Simulation summary

alpha-quartz SiO2 (P3_221), Sn_Si–P_Si, net spin 1 μB at charge 0 and 0 μB at charge -1, in a metastable form at charge -1 by DD-r²SCAN → mass-weighted displacement ΔQ between the charge states (0/-1) 4.57 amu^½ Å, largest displacement of an atom between the charge states (0/-1) 0.53 Å
clean c(4×4)α-reconstructed GaAs(001) surface, reaction H2S(g) → SH* + H* (dissociative adsorption; SH goes to the Ga atom and H to the As atom) at the two atoms of one dimer (bare Ga and bare As), the dimer is the middle one of its block, 1.28 nm² cell by transition-state theory on r²SCAN+rVV10 (remark: this method missed its lab check on barriers) → log10 of the rate of crossing the barrier in s⁻¹ (from the gas at 1 Torr, per free site, 400 °C) 1.7, log10 of the rate of crossing the barrier in s⁻¹ (from the gas at 1 Torr, per free site, 550 °C) 1.9, log10 of the rate of crossing the barrier in s⁻¹ (from the gas at 1 Torr, per free site, 700 °C) 2.0, log10 of the rate constant of crossing the barrier in s⁻¹ (from the adsorbed state, 400 °C) 7.2, log10 of the rate constant of crossing the barrier in s⁻¹ (from the adsorbed state, 550 °C) 8.1, log10 of the rate constant of crossing the barrier in s⁻¹ (from the adsorbed state, 700 °C) 8.7
quartz-type GeO2, Si_Ge–Al_Ge, charge -1 by r²SCAN (remark: such values missed their lab check) → initial-state O 1s binding-energy shift from the perfect crystal (one atom 0.6 Å from the defect's centre) -2.28 eV, initial-state O 1s binding-energy shift from the perfect crystal (one atom 2.2 Å from the defect's centre) -1.95 eV, initial-state O 1s binding-energy shift from the perfect crystal (one atom 2.3 Å from the defect's centre) -0.94 eV, initial-state O 1s binding-energy shift from the perfect crystal (one atom 2.6 Å from the defect's centre) -0.91 eV, initial-state O 1s binding-energy shift from the perfect crystal (one atom 2.8 Å from the defect's centre) -1.90 eV, initial-state O 1s binding-energy shift from the perfect crystal (one atom 2.9 Å from the defect's centre, the lower in value of 2 sorts there) -1.83 eV
wurtzite GaN (P6_3mc), W_i defect, charge +1, spin 1/2, about Cs symmetry, nucleus: Ga with 2 N at 1.87 to 1.89 Å and 1 W at 2.34 Å, 2.34 Å from the atom with the most spin, mean of 2 alike by DD-PBE0 on HSE06 geometries → quadrupole coupling eQVzz/h of ⁶⁹Ga 99.3 MHz, net spin on the atom (in its Voronoi cell) 0.045 electrons
diamond (C), Ca_C defect, charge +2, 2 unpaired electrons, no free-carrier scattering, 1e20 defects/cm³, 300 K, relaxation-time approximation by HSE06 (partly with r²SCAN force constants) + T-matrix and Boltzmann transport (remark: the same calculation in r2SCAN missed its lab check on dopants that give free carriers; leaves out scattering by the defect's spin or reorientation; may not be converged in the phonon mesh; rough, as its spin state depends on the k-points) → phonon frequency (below which 50% of the heat is carried) 9.9 THz, phonon mean free path (below which 50% of the heat is carried) 230 nm
gas-phase dissociative ionization e⁻ + NbF5(NMe3) → NbF5⁺ + NMe3 + 2 e⁻ by r²SCAN-D4//ωB97X-D3(BJ) (remark: not checked against measurements) → thermochemical threshold energy at 0 K 14.45 eV
cubic Sc2O3 (Ia-3), N_O–Mg_Sc, charge 0, C1 symmetry by PBEsol at r²SCAN's lattice → bond length N-O (at the defect) 1.533 Å, mean distance from Mg to 2 O neighbours (for the defect's Mg) 2.021 Å
regular bond between Si and O near the interface of amorphous SiO2 on β-phase Ga2O3(-201), 1.7 Å into the amorphous SiO2 from interface 1, total charge 0, reaction: Si-O + HF → Si-F + H-O by HISS (remark: one path at one site in one model; the bonds that change differ from those named; an end point may not be fully relaxed; not checked against measurements) → energy of the final state relative to the neutral site alone and HF in the gas -1.05 eV
3C-SiC (F-43m), F on C's site, net spin 0 μB at charge +3 and 1 μB at charge +2 by DD-r²SCAN → transition level above valence band (+3/+2) 1.29 eV, transition level below conduction band (+3/+2) 1.31 eV
freestanding Hf0.5Zr0.5O2 membrane with (001) faces and 6 cation layers, derived from the polar oIII polymorph (Pca2_1), polar axis c, Hf and Zr in alternate planes, 1×2 cell, with 2 × (OH⁻ added on the positive face and H⁺ added on the negative face), doped with 2 Lu for Hf and 1 O vacancy per 53 Å² cell, dopants in the outermost cation layer at the polarization's negative face by PBEsol on r²SCAN+rVV10 geometries (remark: not checked against measurements) → solution energy (taking up bixbyite Lu2O3 and giving off monoclinic HfO2) -0.277 eV per Lu
amorphous In-Ga-O with In:Ga = 1:1, O atom (neighbours In at 2.02 Å (which has 5 O), In at 2.08 Å (6 O), In at 2.09 Å (5 O)), defect-free, quenched sample 6, 1 eV broadening, energy scale calibrated to ZnO's measured peak by r²SCAN with half a core hole (remark: such values missed their lab check; a learned potential made the glass) → onset of the O K-edge absorption (where the cross-section reaches 0.25 Mb) 531.44 eV, centroid of the O K-edge absorption (over 528 to 548 eV) 538.43 eV, peak energy of the O K-edge absorption (1st of 2 peaks) 533.5 eV, peak energy of the O K-edge absorption (2nd of 2 peaks) 537.8 eV
the transition state of the gas-phase protolysis WO(OH)3Cl + H2O → WO(OH)4 + HCl, singlet path by ωB97X-D3(BJ) → magnitude of the imaginary frequency 285 cm-1, total Hirshfeld charge on the first reactant's atoms 0.01 e
slab model of the tetragonal Hf0.5Zr0.5O2 (112) surface (P42/nmc, free-standing, 8 cation layers), indexed on a 3.6 × 3.6 × 5.2 Å cell, Hf and Zr in alternate planes, with 1 NH3 taken up on each face per 37 Å² cell by r²SCAN+rVV10 (remark: not checked against measurements; it may have no barrier to the lower form; sensitive to the arrangement of H; only metastable) → effective coordination number in cation layer 7 (counted from the face with the higher vacuum level) 6.0, effective coordination number in cation layer 8 (counted from the face with the higher vacuum level) 5.7
a regular Si-O bond near the interface of SiO2 on Si(001), 0.7 Å into the amorphous SiO2 from interface 1, total charge 0, reaction: Si-O + NH3 → Si-NH2 + H-O by r²SCAN (remark: one path at one site in one model; the bonds that change differ from those named; more than one step, with one saddle converged; not checked against measurements) → energy of the transition state relative to the neutral site alone and NH3 in the gas 1.94 eV
PtAl2 (Fm-3m), isolated 1.67 nm thick (100) slab, 11 atomic layers, both faces Al-terminated, 300 K, current along [011] by RPBE on rescaled r²SCAN geometries (remark: not checked against measurements) → ballistic conductance per width (Fermi level shifted by -0.2 eV) 16.1 G₀/nm, ballistic conductance per width (Fermi level shifted by -0.1 eV) 15.9 G₀/nm, ballistic conductance per width (Fermi level shifted by +0.1 eV) 16.2 G₀/nm, ballistic conductance per width (Fermi level shifted by +0.2 eV) 16.6 G₀/nm
BN (F-43m), C on B's site next to interstitial H, charge -2, atom: C with 1 H at 1.03 Å, 2 N at 1.47 Å and 1 B at 1.59 Å, part of the defect by PBEsol ΔSCF on r²SCAN geometries (remark: such values missed their lab check) → core-level C 1s binding-energy shift (relative to C on N's site at charge -1) 2.04 eV
amorphous Ga-Zn-O with Ga:Zn = 1:2, O atom (bonded to 1 Ga and 3 Zn; 3.43 Å from the defect) at an O vacancy holding one H (charge +1; as H on metal; the missing O was bonded to 1 Ga and 2 Zn; nearest metals Ga at 1.7 Å, Zn at 1.9 Å, Zn at 3.3 Å, Zn at 3.3 Å and Ga at 3.3 Å) by r²SCAN (remark: such values missed their lab check; a learned potential made the glass) → quadrupole coupling C_Q of ¹⁷O -2.14 MHz, field-gradient asymmetry η 0.15
amorphous In-Ga oxide (In:Ga = 2:1), In atom (bonded to 5 O and 1 H; to 6 O without the defect; 2.16 Å from the defect) at an O vacancy holding one H (charge +1; as H on metal; the missing O was bonded to 2 In and 2 Ga; nearest metals Ga at 2.0 Å, In at 2.0 Å, In at 2.2 Å, Ga at 2.5 Å and Ga at 3.7 Å) by r²SCAN (remark: such values missed their lab check, which had only other elements; a learned potential made the glass) → quadrupole coupling C_Q of ¹¹⁵In -186 MHz, field-gradient asymmetry η 0.79
Ta_3/ML-MoSe2 (ML = monolayer), lowest flat-lying form by r²SCAN+rVV10 → shortest Ta-Ta distance within the cluster 2.58 Å, shortest distance to a surface Se atom 2.46 Å, net Bader charge on the cluster 2.01 e, net Hirshfeld spin moment on the cluster 0.3 μB, adhesion energy against the free cluster frozen in this shape (positive if bound) 4.84 eV
gas-phase e⁻ + MoCl5(C5H5N) → MoCl4(C5H5N) + Cl⁺ + 2 e⁻, py: pyridine by B2GP-PLYP-D3(BJ)//ωB97X-D3(BJ) (remark: not checked against measurements) → thermochemical threshold energy at 0 K 14.92 eV
zinc blende SiGe, Au_Si defect, an ordered alloy, charge +1, spin 1, about C1 symmetry, nucleus: Si with 4 Ge at 2.38 to 2.42 Å, 3.98 Å from the atom with the most spin by PBEsol on HSE06 geometries (remark: the ground state is unsure; the isotropic part lacks core polarization) → isotropic ²⁹Si hyperfine coupling a -5.23 MHz, axial ²⁹Si hyperfine coupling b (A∥ = a + 2b) -1.70 MHz
wurtzite AlN, Sr_Al defect, charge 0, spin 1/2, about Cs symmetry, nucleus: Al with 4 N at 1.85 to 1.90 Å, 1.9 Å from the atom with the most spin, mean of 2 alike by DD-PBE0 on HSE06 geometries (remark: the sign means little, as η is near 1) → quadrupole coupling eQVzz/h of ²⁷Al 6.17 MHz
low-density a-InGaZnO4 model with ρ = 4.75 g·cm⁻³, O atom (bonded to 1 In, 1 Ga and 1 Zn; 3.00 Å from the defect) at an O vacancy holding two H (charge 0; as two H on metals; the missing O was bonded to 2 In, 1 Ga and 1 Zn; nearest metals In at 2.0 Å, Ga at 2.3 Å, Zn at 2.6 Å, In at 2.6 Å and Zn at 3.5 Å) by r²SCAN (remark: not checked against measurements; a learned potential made the glass; includes a lasting rearrangement of the glass; with the core hole its sign may differ) → initial-state O 1s binding-energy shift (relative to its element's mean in the defect-free film) 0.10 eV, initial-state O 1s binding-energy shift (relative to the same atom without the defect) 0.12 eV
hydroxylated monoclinic ZrO2(-111), with 4.5 bridging OH per nm², Hf atom (bonded to 4 Br, and to 2 O of the surface) of intact adsorbed HfBr4, coverage 0.75 per nm² by HSE06 ΔSCF on r²SCAN+rVV10 geometries (remark: not checked against measurements; a bond of the surface opens; less sure for a transition metal in a compound) → core-level Hf 4f7/2 binding-energy shift (relative to Hf bonded to 4 Br in gaseous HfBr4) -2.28 eV
orthorhombic Sb2S3, Cl_S defect, on the 4c site with 3 Sb neighbours at a mean 2.75 Å, with the pure elements as reservoirs by rev-vdW-DF2 with HSE06 band edges (remark: not checked against measurements) → formation energy with Fermi level in mid gap -0.87 eV, most stable charge with Fermi level in mid gap 1 e
initially clean Au(111) after adsorption of 4.6 Cl atoms per nm², 0.87 nm² cell by r²SCAN+rVV10 → mean Bader charge before the modification (surface Au bonded to 1 Cl of the added atoms) -0.03 e, mean Bader charge after the modification (surface Au bonded to 1 Cl of the added atoms) 0.10 e, mean length of the intact back bonds to Au before the modification (surface Au bonded to 1 Cl of the added atoms) 2.907 Å, mean length of the intact back bonds to Au after the modification (surface Au bonded to 1 Cl of the added atoms) 2.897 Å
Al(CH3CH(CH2)CH3)Cp adsorbed on Al/Cu-terminated η2-CuAl(001) (axes b < c < a) by RPBE//rev-vdW-DF2 (remark: the same calculation in rev-vdW-DF2 missed its lab check) → formation energy (against Al(s), CH4(g) and H2(g)) 9.82 eV
the aqueous cleavage of the Al-N bond of AlCl2(H2O)-NH2 (a cluster model of AlN) by H3PO4, 3 further explicit waters, etchant at 1 mol/L, a path on which the metal first binds the new group by r²SCAN-D4/SMD//B3LYP-D4 (remark: this method missed its lab check; the metal has fewer neighbors than in many solids, so may react far more easily than its film; the metal may hold too few waters; ωB97M-V's barriers on metals are below measured ones) → Gibbs energy barrier at 25 °C (largest rise from the reactants or any minimum reached first) 63.5 kJ/mol, log10 of the Eyring rate per bond in s⁻¹ (25 °C, 1 mol/L of etchant) 1.7
the aqueous equilibrium [Ce(C5H7O2)(H2O)7]²⁺ + C5H7O2⁻ ⇌ [Ce(C5H7O2)2(H2O)4]⁺ + 3 H2O, ligand, in any protonation state: acetylacetonate by r²SCAN-D4/SMD//B3LYP-D4 with no outer waters (remark: the same calculation in ωB97M-V/SMD missed its lab check; the method's mean absolute error on like measurements is 10.1 log units; Ce's f orbital was held fixed, which can move it by several kJ/mol) → log10 of the binding constant at 25 °C 10.8
Ge4Se3S (P-1), Na_i defect, an ordered alloy, in the growth that favours it most, with chemical potentials relative to the elements of -2.17 eV for Na by r²SCAN+rVV10 with HSE06 band edges (remark: a lower state may be missing; not checked against measurements) → formation energy with Fermi level at valence band top (charge +1) 1.59 eV, formation energy with Fermi level in mid gap 2.32 eV
excess Rh atom in borophosphosilicate glass with B/Si = 3/14 and P/Si = 2/14, charge -1, Fermi level at mid-gap, mean over cells' lowest sites by r²SCAN+rVV10 on r²SCAN geometries (remark: not checked against measurements; the glass is a bond-switching model) → solution energy (against bulk Rh) 4.10 eV, solution energy (against a free Rh atom) -1.69 eV
alpha-Al2O3 (R-3c), Zr_Al–Y_Al, charge -1, spin 1, about C1 symmetry, nucleus: Zr with 6 O at 2.09 to 2.22 Å, part of the defect and with the most spin by r²SCAN on HSE06 geometries → net spin on the atom (in its Voronoi cell) 1.076 electrons